At the binary-encounter-Bethe (BEB) theory on G0W0 levels//ωB97X-D3(BJ) level, gaseous FeOBr2 (name: dibromooxoiron) (remark: not checked against measurements) shows a peak value of the total electron ionisation cross-section Q_ion of 12.6 Å² and an electron energy at the ionization cross section maximum of 75 eV. According to binary-encounter-Bethe (BEB) theory on G0W0 levels//ωB97X-D3(BJ), gaseous P(NH2) (name: amidophosphorus) (remark: this method missed its lab check; a ground state's spin is unsure) has a peak value of the total electron ionisation cross-section Q_ion of 6.83 Å². According to binary-encounter-Bethe (BEB) theory on G0W0 levels//ωB97X-D3(BJ), gaseous RhMeCl2 (name: dichloro(methyl)rhodium) (remark: not checked against measurements; a ground state's spin is unsure) has a peak value of the total electron ionisation cross-section Q_ion of 15.8 Å² and an electron energy at the ionization cross section maximum of 73 eV. At the binary-encounter-Bethe (BEB) theory on G0W0 levels//ωB97X-D3(BJ) level, gaseous HfF (name: hafnium monofluoride) (remark: not checked against measurements) shows a peak value of the total electron ionisation cross-section Q_ion of 7.32 Å² and an electron energy at the ionization cross section maximum of 58 eV. According to binary-encounter-Bethe (BEB) theory on G0W0 levels//ωB97X-D3(BJ), gaseous CF2CFCF2 (name: pentafluoroallyl radical) (remark: this method missed its lab check) has a peak value of the total electron ionisation cross-section Q_ion of 10.7 Å². At the binary-encounter-Bethe (BEB) theory on Hartree-Fock orbitals with an ωB97M-V threshold level, gaseous BMe(NMe2)2 (name: bis(dimethylamino)(methyl)borane) (remark: this method missed its lab check) shows a peak value of the total electron ionisation cross-section Q_ion of 20.2 Å². At the binary-encounter-Bethe (BEB) theory on G0W0 levels//ωB97X-D3(BJ) level, gaseous Ir(N2) (name: (dinitrogen)iridium) (remark: not checked against measurements) shows a peak value of the total electron ionisation cross-section Q_ion of 11.3 Å² and an electron energy at the ionization cross section maximum of 70 eV. At the binary-encounter-Bethe (BEB) theory on G0W0 levels//ωB97X-D3(BJ) level, gaseous Mg(CF3)Cl (name: chloro(trifluoromethyl)magnesium) (remark: this method missed its lab check) shows a peak value of the total electron ionisation cross-section Q_ion of 10.8 Å². At the binary-encounter-Bethe (BEB) theory on Hartree-Fock orbitals with an ωB97M-V threshold level, gaseous BCl3(PH3) (name: trichloro(phosphine)boron) (remark: this method missed its lab check) shows a peak value of the total electron ionisation cross-section Q_ion of 15.5 Å². At the binary-encounter-Bethe (BEB) theory on G0W0 levels//ωB97X-D3(BJ) level, gaseous GaMe(OSiMe3) (name: methyl(trimethylsiloxo)gallium) (remark: this method missed its lab check) shows a peak value of the total electron ionisation cross-section Q_ion of 21.4 Å². According to binary-encounter-Bethe (BEB) theory on G0W0 levels//ωB97X-D3(BJ), gaseous BiF (name: bismuth monofluoride) (remark: this method missed its lab check) has a peak value of the total electron ionisation cross-section Q_ion of 5.88 Å². At the binary-encounter-Bethe (BEB) theory on G0W0 levels//ωB97X-D3(BJ) level, gaseous MnCp (name: (cyclopentadienyl)manganese) (remark: not checked against measurements) shows a peak value of the total electron ionisation cross-section Q_ion of 15.9 Å² and an electron energy at the ionization cross section maximum of 72 eV. According to binary-encounter-Bethe (BEB) theory on Hartree-Fock orbitals with an ωB97M-V threshold, gaseous BCl2(hfac) (name: dichloro(hexafluoroacetylacetonato)borane) (remark: this method missed its lab check) has a peak value of the total electron ionisation cross-section Q_ion of 21.3 Å². At the binary-encounter-Bethe (BEB) theory on G0W0 levels//ωB97X-D3(BJ) level, gaseous Ge(NHMe)4 (name: tetrakis(methylamino)germane) (remark: this method missed its lab check) shows a peak value of the total electron ionisation cross-section Q_ion of 26.7 Å². According to binary-encounter-Bethe (BEB) theory on G0W0 levels//ωB97X-D3(BJ), gaseous SiEt(NMe2)3 (name: tris(dimethylamino)(ethyl)silane) (remark: this method missed its lab check) has a peak value of the total electron ionisation cross-section Q_ion of 35.8 Å². At the binary-encounter-Bethe (BEB) theory on Hartree-Fock orbitals with an ωB97M-V threshold level, gaseous BH2Me (name: methylborane) (remark: this method missed its lab check) shows a peak value of the total electron ionisation cross-section Q_ion of 5.69 Å².